Calculated properties

| crystal | symmetry | system | functional | remark | result |
|---|---|---|---|---|---|
| NiAl | #221 | Cl-on-Ni substitution | LAK + defect scattering theory | not checked against measurements | residual resistivity in the dilute limit 15.4 μΩ cm per at.% |
| Al | Fm-3m | Cu on Al's site | LAK + defect scattering theory | - | residual resistivity in the dilute limit 0.858 μΩ cm per at.% |
| HfAl | #63 | off-center Cl on the Hf site | r2SCAN + defect scattering theory | not checked against measurements | residual resistivity in the dilute limit (averaged over directions) 37.9 μΩ cm per at.%; residual resistivity in the dilute limit (along a) 17.2 μΩ cm per at.%; residual resistivity in the dilute limit (along b) 54.4 μΩ cm per at.%; residual resistivity in the dilute limit (along c) 42.2 μΩ cm per at.% |
| PtAl₂ | #225 | off-center O on the Pt site | RPBE + defect scattering theory | not checked against measurements | residual resistivity in the dilute limit 13.7 μΩ cm per at.% |